Compound & System & Method & Remark & Result \\
\hline
2-atom Bi cluster on bare CoSi$_2$(111), ending in a Si-Co-Si trilayer & lowest-energy flat-lying configuration & r²SCAN+rVV10 & - & minimum intra-cluster Bi-Bi bond length 3.17 angstrom; min. distance to a surface cobalt atom 2.69 angstrom; Bader charge transfer from the cluster to the support (positive when the cluster loses electrons) 0.40 e; μ$_{spin}$(cluster), Hirshfeld 0.0 μB; cluster adhesion energy referenced to the unrelaxed gas-phase cluster in its supported shape (positive means bound) 5.29 eV \\
3-atom Bi cluster on hydroxylated monoclinic HfO$_2$($\bar{1}$11), with 2.3 terminal OH and 2.3 bridging OH per nm² & lowest-energy flat-lying configuration & r²SCAN+rVV10 & - & minimum intra-cluster Bi-Bi bond length 2.89 angstrom; min. distance to a surface oxygen atom 2.34 angstrom; Bader charge transfer from the cluster to the support (positive when the cluster loses electrons) 0.15 e; μ$_{spin}$(cluster), Hirshfeld 0.7 μB; cluster adhesion energy referenced to the unrelaxed gas-phase cluster in its supported shape (positive means bound) 1.29 eV \\
a 3-atom Bi cluster on bare β-Mo2N(001) & lowest flat-lying form & DFT-PBEsol & - & minimum intra-cluster Bi-Bi bond length 3.41 angstrom; min. distance to a surface nitrogen atom 2.58 angstrom; Bader charge transfer from the cluster to the support (positive when the cluster loses electrons) -0.28 e; μ$_{spin}$(cluster), Hirshfeld 0.0 μB; cluster adhesion energy referenced to the unrelaxed gas-phase cluster in its supported shape (positive means bound) 8.95 eV \\
Bi_2 adsorbed on the (2×1) O/W(110) surface with 0.50 ML O in triply coordinated sites & lowest-energy flat-lying configuration & r²SCAN+rVV10 & - & minimum intra-cluster Bi-Bi bond length 3.05 angstrom; min. distance to a surface tungsten atom 2.83 angstrom; Bader charge transfer from the cluster to the support (positive when the cluster loses electrons) 0.15 e; μ$_{spin}$(cluster), Hirshfeld 0.0 μB; cluster adhesion energy referenced to the unrelaxed gas-phase cluster in its supported shape (positive means bound) 4.12 eV \\
clean MgO(100) surface with an adsorbed Bi_3 cluster & most stable three-dimensional or standing geometry & r²SCAN+rVV10 & the heaped form may be barely stable, or a saddle & minimum intra-cluster Bi-Bi bond length 2.89 angstrom; min. distance to a surface oxygen atom 3.23 angstrom; Bader charge transfer from the cluster to the support (positive when the cluster loses electrons) -0.03 e; μ$_{spin}$(cluster), Hirshfeld 0.9 μB; cluster adhesion energy referenced to the unrelaxed gas-phase cluster in its supported shape (positive means bound) 0.63 eV \\